SiOH* → OH* + Si* on Mo(321) / RPBE//rev-vdW-DF2 / activation barrier relative to the adsorbed reactant 0.20 eV
zinc blende AlN co-doped with 12.5% Zn and 12.5% Si on the cation sites, stress-free, one quasi-random Al36Zn6Si6N48 cell / LDA (remark: not checked against measurements) / energy relative to the wurtzite-type (B4) structure -14.9 meV per formula unit